First-principles data

Within TASK on r2SCAN geometries, S-substituted AlSb (F-43m, Sb-site dopant fraction 6.25%, dopant concentration 1.1×10²¹ cm⁻³) (periodic array of neutral dopants, at the undoped r2SCAN+rVV10 lattice, no spin-orbit coupling) (remark: not checked against measurements; dopant states pin the Fermi level, so the carrier count is an estimate) is found to have a ΔE on doping (lowest sublevel of the split CB edge, majority spin) of -0.290 eV, a fraction of the majority-spin conduction-band-edge spectral weight in the lowest of its split levels of 51 %, an energy change from undoped to doped crystal for the second-lowest majority-spin sublevel of the conduction band minimum of -0.052 eV and a spectral weight of the second-lowest level into which the conduction band edge splits, majority spin of 36 %.
Within PBEsol on HSE06 geometries, a Ga antisite on the Zn site neighboring a Li atom occupying a Zn lattice site (GaZn–LiZn) in monoclinic InGaZnO$_4$ [P2/m] (Ga and Zn ordered in rows, charge +1, spin 1/2, about C1 symmetry) is found to have a net spin magnetization summed over all Ga sites of -0.01 electrons, a net spin magnetization summed over all In sites of 0.00 electrons, a net spin magnetization summed over all Li sites of 0.00 electrons, a net spin magnetization summed over all O sites of 0.97 electrons and a net spin magnetization summed over all Zn sites of 0.05 electrons.
A substitutional Au impurity neighboring an interstitial Mn atom (Au$_{\mathrm{Si}}$–Mn$_{\mathrm{i}}$) in Si-I (charge 0, spin 2, about Cs symmetry, nucleus: Si with 4 Si at 2.35 to 2.42 Å and 1 Mn at 2.77 Å, 2.77 Å from the atom with the most spin) was studied in PBEsol on HSE06 geometries (remark: sensitive to the k-mesh; the isotropic part lacks core polarization), where its Fermi-contact hyperfine coupling a for silicon-29 equals -1.88 MHz and its anisotropic part b of the silicon-29 hyperfine interaction (where A∥ = a + 2b) equals -1.16 MHz.
Within r2SCAN+rVV10, a Se vacancy near the interface of amorphous Al2O3 on monolayer WSe2 (1.5 Å into the monolayer WSe2 from interface 2, at a site bonded to 3 W) (remark: one site in one model; shallow levels aren't counted) is found to have a q$_{stable}$ at E$_F$ = E$_V$(monolayer WSe$_2$) of 0.00 e and a stable defect charge at E$_C$ − E$_F$ = 0 in 1L WSe$_2$ of -1 e.
Within PBEsol on r2SCAN geometries, an extra Mo atom in amorphous MgSiO3 (charge +2, Fermi level at mid-gap, mean over cells' lowest sites) (remark: not checked against measurements; a learned potential made the glass; the glass settled further in some cells) is found to have a solution energy with bulk molybdenum as the reference state of 3.89 eV and a solution energy referenced to the isolated Mo atom of -3.23 eV.
the WCl$_6$ + GeH$_4$ → WHCl$_5$ + GeH$_3$Cl TS (ligand exchange, gas phase) (singlet path) was studied in ωB97X-D3(BJ), where its modulus of the imaginary frequency ω‡ equals 127 1/cm, its length of the extra tungsten-germanium bond connecting the two reaction partners equals 3.24 Å, its W-Ge MBO (additional reactant–reactant bond) equals 0.17 and its Hirshfeld fragment charge (first reactant) equals -0.19 e.
Within hybrid DFT (HSE06), a Sr atom occupying a Hf lattice site neighboring a W atom occupying a Hf lattice site (SrHf–WHf) in ordered Hf$_{0.5}$Zr$_{0.5}$O$_2$ [Pc] (an ordered alloy, in its lowest form at each charge) (remark: the supercell may bias an open shell's anisotropy; not checked against measurements) is found to have a shift of the defect formation energy on -1.5% hydrostatic volume change, q = -2, Fermi level pinned at the valence band maximum of 257 meV, a shift of the defect formation energy on +1.5% hydrostatic volume change, q = -2, Fermi level pinned at the valence band maximum of -240 meV, a change in defect formation energy at -2% biaxial strain in the (001) plane for charge state -2, with the Fermi level at the VBM of 369 meV, a change in defect formation energy at +2% biaxial strain in the (001) plane for charge state -2, with the Fermi level at the VBM of -370 meV, a ΔE$_f$ (q = -2, E$_F$ = E$_{VBM}$) at -1% strain under uniaxial stress along [100] of 12 meV and a ΔE$_f$ (q = -2, E$_F$ = E$_{VBM}$) at +1% strain under uniaxial stress along [100] of -18 meV.
An O atom (bonded to 2 In and 1 Ga; 1.87 Å from the defect) at interstitial H (charge -1; as a hydroxyl; nearest metals In at 2.5 Å, Ga at 2.6 Å, In at 2.6 Å, In at 2.7 Å and In at 3.3 Å) in a-In-Ga-O (cation ratio In:Ga = 2:1) was studied in DFT (r2SCAN) (remark: not checked against measurements; a learned potential made the glass; metals trap two of the electrons, and in HSE06 such forms are almost never as stable as charge +1; without the cell's charged background, about 0.2 eV higher per unit of positive charge; with the core hole its sign may differ), where its initial-state O 1s core-level binding energy shift relative to the O average in the defect-free film equals -0.03 eV and its initial-state oxygen 1s core-electron binding energy minus that of the same atom without the defect equals -0.37 eV.
Within rev-vdW-DF2//r2SCAN+rVV10, the reaction GeH4(g) + H* → GeH3* + H2(g) (exchange with a surface group; the molecule's H atom bonds to the surface group's H atom, and the rest of the molecule stays on the surface) at a surface N adatom on H-covered AlN(0001) surface with (2×2) periodicity and N adatoms (1.00 nm² cell) (remark: not checked against measurements) is found to have an adsorption energy of the reactant before it reacts (negative values mean binding) of -0.22 eV.
Within rev-vdW-DF2, the reaction Ru(acac)2(CO)2* → Ru(acac)2(CO)* + CO* on Al-terminated RuAl(100) precovered with 2.5 CH3 per nm² (1.61 nm² cell, acac: acetylacetonate) (remark: this method missed its lab check on clean surfaces' barriers; the clean surface was searched harder than the layer; it binds differently on the clean surface) is found to have a change in transition-state energy from the clean surface, with both energies relative to the gas of -1.35 eV.
A Cu atom occupying a Ge lattice site (CuGe) in α-quartz GeO$_2$ was studied in DD-RSH-CAM, where its closest copper–oxygen distance, charge state -2 equals 1.91 Å and its off-center distance of the Cu dopant, charge state -2 equals 0.11 Å.
Within hybrid DFT (HSE06), a Si atom occupying a B lattice site neighboring an interstitial H atom (Si$_{\mathrm{B}}$–H$_{\mathrm{i}}$) in c-BN (charge +1, spin 1/2, about C3v symmetry, nucleus: B with 4 N at 1.53 to 1.60 Å and 1 H at 1.60 Å, 1.6 Å from the atom with the most spin, mean of 3 alike) (remark: this charge is never the stable one; in a test radical the isotropic part was over 25% off the all-electron value) is found to have a principal ¹¹B hyperfine coupling constant of smallest magnitude of 10.8 MHz, an intermediate-magnitude principal value of the ¹¹B hyperfine tensor of 11.0 MHz, a boron-11 HFC principal value (largest in magnitude) of 16.0 MHz and a core polarisation term of the ¹¹B isotropic HFCC of 2.28 MHz.